Computed values

According to LDA, the ordered W$_{0.5}$Mo$_{0.5}$ (010) surface (Cmmm) (t$_{film}$ = 9.0 Å) has a density of states within about 0.2 eV of the Fermi energy of 0.883 states/eV per atom. At the GGA-PBE level, the Ni-Al compound NiAl$_{7}$ (C2/m) shows a density of states within about 0.4 eV of the Fermi energy of 0.367 states/eV per atom.